At the PBEsol on HSE06 geometries level, Ga incorporated on the Zr sublattice complexed with Al incorporated on the Zr sublattice in monoclinic ZrO₂ (charge -1, spin 1/2, about C1 symmetry, nucleus: Zr with 7 O at 2.05 to 2.35 Å, 4.89 Å from the atom with the most spin) (remark: this charge is never the stable one; the isotropic part lacks core polarization) shows a b(⁹¹Zr) (axial hf coupling, A∥ = a + 2b) of -0.49 MHz.
At the DD-PBE0 on HSE06 geometries level, Sc incorporated on the Hf sublattice complexed with C incorporated on the O sublattice in HfZrO₄ [Pc] (polar orthorhombic phase, Hf and Zr in alternate (001) planes, charge +2, spin 1/2, on the O site with 1 Hf and 2 Zr at a mean 2.11 Å, about C1 symmetry, nucleus: Zr with 7 O at 2.09 to 2.26 Å, 3.21 Å from the atom with the most spin) (remark: the isotropic part lacks core polarization) shows a b(⁹¹Zr) (axial hf coupling, A∥ = a + 2b) of -2.09 MHz.